First-principles data

According to DFT-HSE06, the (100) surface of SrAuCuGe2 (space group I-4m2) (6.5 Å film) has a theoretical bandgap of 0.00 eV.
According to DFT-HSE06, the (110) surface plane of GaAgScLa (space group F-43m, #216) (d_slab = 5.1 Å) (remark: doubtful: the gap is so narrow that the bands may be crossed or inverted) has a theoretical bandgap of 0.12 eV.
At the PET-OMAD-S (machine-learned potential) level, BiTi₃ (space group I4/mcm, #140) (remark: without LO-TO splitting) shows a highest Γ-point phonon frequency of 333 cm-1.
At the TM level, the (10-10) surface plane of CuMg₅ (space group P-62m, #189) (d_slab = 4.6 Å) (remark: doubtful: it includes the strain energy of another functional's geometry) shows a surface formation energy of 1.03 J/m².
According to DFT-PBEsol, a thin (100)-oriented layer of ZrBaN₂ (≈10 Å thick, Ba → Ca substitution at the outermost Ba sites) has a theoretical bandgap of 1.36 eV.
According to MS1, Liᵢ× in nickel aluminum oxide (NiAl₂O₄) (space group Imma, #74) (supercell of 28 atoms) has a theoretical maximum gap around the Fermi energy of 1.524 eV and a theoretical HOMO-LUMO gap of 1.524 eV. In experiments on undoped NiAl2O4 (spinel, Fd-3m), the optical gap is 3.34 eV (ceramic, 298 K, UV-Vis absorption).
At the DFT-r2SCAN level, Sn substituting for Nb (next to 9 Nb and 5 Ta) in Ta2Nb5 (space group C2/m) (1 in 20) (remark: doubtful) shows an energy of substitution of -0.50 eV.
According to DFT-PBEsol, the (101) surface plane of Ir₂V (space group I4₁/amd, #141) (d_slab = 7.4 Å) has an average nearest-neighbor distance of 2.498 Å, a film thickness measured between the outermost atomic centers of 6.489 Å and a closest atom–atom distance of 2.417 Å.
According to DFT-HSE06, Al_As× in AlInPAs (space group P-4m2, #115) (32-atom supercell, referenced to the pure elements) (remark: doubtful: it includes the strain energy of another functional's geometry) has a defect formation enthalpy ΔH_f of 3.39 eV.
According to r2SCAN-L, Auᵢ× in Au₂Mg₂Ba (space group I4/mmm, #139) (supercell of 25 atoms) has an electronic DOS in a window of about ±0.4 eV centered on the Fermi energy of 0.502 states/eV per atom.
According to MS-B86bl, NiNbSi (space group P4/nmm, #129) (remark: doubtful: it includes the strain energy of another functional's geometry) has an enthalpy of formation of -0.69 eV per atom.
According to DFT-r2SCAN, Pd_Cu in In₇CuLa₂ (space group P4mm, #99) (1 in every 4 substituted) has an a-axis lattice constant of 4.692 Å, a c of 11.78 Å, a ⟨d_NN⟩ (dopant site, 5-fold coordination) of 2.651 Å and a per-atom volume change ΔV/V_0 of 0.471 %.
At the DFT-HSE06 level, the (110) surface plane of Al₄Ru₅Nb (space group P4/mmm, #123) (d_slab = 6.4 Å) shows an electronic DOS in a window of about ±0.2 eV centered on the Fermi energy of 0.559 states/eV per atom.
According to DFT-PBEsol, the (010) surface plane of rubidium hydrogen sulfide (RbHS) (space group P2₁/m, #11) (d_slab = 20.2 Å) has a conduction band minimum below the vacuum level of 1.76 eV.
According to HSE03, Pt_Pd× in PdPt₆Mg (space group Fm-3m, #225) (supercell of 32 atoms) has an electronic DOS in a window of about ±0.4 eV centered on the Fermi energy of 0.805 states/eV per atom.
At the DFT-r2SCAN level, the (100) surface plane of CuSrAsF (space group P4/nmm, #129) (d_slab = 10.2 Å) shows a theoretical bandgap of 0.00 eV.
At the DFT-PBEsol level, Al_Si in nickel monosilicide (NiSi) (space group Pmmn, #59) (dopant: Al, 25%) shows an electronic DOS in a window of about ±0.4 eV centered on the Fermi energy of 0.219 states/eV per atom.
At the DFT-PBEsol level, La substituting for Y (next to 10 Ga and 3 Ni) in Y2RuNiGa4 (space group Amm2) (1 in 8) shows an energy of substitution of 0.45 eV.
According to DFT-HSE06, Si_C (next to 3 Nb and 2 Ta) in NbTaC₂ (space group P-6m2, #187) (1 in every 16 substituted) (remark: doubtful) has an electronic DOS in a window of about ±0.4 eV centered on the Fermi energy of 0.304 states/eV per atom.
According to DFT-r2SCAN, Pt substituting for Si (site 1 of 2) in SiO2 (space group P-1) (1 in 12) has an energy of substitution of 10.80 eV.
According to GW (G0W0@r2SCAN), Pd_Hf in hafnium germanate (HfGeO₄) (space group I4₁/a, #88) (1 in every 8 substituted) has a theoretical HOMO-LUMO gap of 2.791 eV.
According to HISS, V_Sc× (18-fold site) in Ni₁₂Sc₂P₇ (space group P-6, #174) (supercell of 42 atoms) has an electronic DOS in a window of about ±0.4 eV centered on the Fermi energy of 0.360 states/eV per atom.
According to PET-OMat-S (machine-learned potential), GaIr₂TiLa (space group I-4m2, #119) (remark: without LO-TO splitting) has a highest Γ-point phonon frequency of 254 cm-1.
At the r2SCAN+rVV10 level, V_Ta× in TaMnCa₂O₆ (space group P2₁/m, #11) (40-atom supercell, referenced to the pure elements) (remark: doubtful: it includes the strain energy of another functional's geometry) shows a defect formation enthalpy ΔH_f of 11.17 eV.
According to N12, the (10-10) surface plane of cesium hexachloroplumbate(IV) (Cs₂PbCl₆) (space group P-3m1, #164) (d_slab = 18.9 Å) has a surface formation energy of 0.04 J/m².
At the DFT-PBEsol level, the (10-10) surface of Sr2Au3Ga6 (space group P-62m) (13.6 Å film) shows an electronic DOS in a window of about ±0.2 eV centered on the Fermi energy of 0.385 states/eV per atom.
At the DFT-HSE06 level, the (100) surface plane of InV₂ (space group I4/mmm, #139) (d_slab = 6.3 Å) shows an electronic DOS in a window of about ±0.2 eV centered on the Fermi energy of 0.673 states/eV per atom.
At the DFT-PBEsol level, InPtTh (space group P-62m, #189) shows an electronic DOS in a window of about ±0.2 eV centered on the Fermi energy of 0.432 states/eV per atom, a VRH shear modulus G of 51.05 GPa, a VRH Young's modulus of 135.3 GPa, a C11 of 185.6 GPa, a C12 of 75.76 GPa and a C13 of 114.2 GPa.
At the r2SCAN+SOC level, W_V (site 1 of 3) in MoV₅ (space group P-3m1, #164) (1 in every 30 substituted) shows an electronic DOS in a window of about ±0.4 eV centered on the Fermi energy of 1.309 states/eV per atom.
At the DFT-r2SCAN level, the (001) surface plane of plutonium ditelluride (PuTe₂) (space group P4/nmm, #129) (d_slab = 8.7 Å) shows a magnetic moment of 1.67 μB/atom.
According to DFT-r2SCAN, Sc_Ta in Ta₂Ti₂C₃ (space group P-1, #2) (1 in every 8 substituted) has an electronic DOS in a window of about ±0.4 eV centered on the Fermi energy of 0.309 states/eV per atom.
According to r2SCAN+D3(BJ), a freestanding sheet of PdTi₂S₆ (space group P-1, #2) (layer count 2) has a cleavage energy of 0.46 J/m².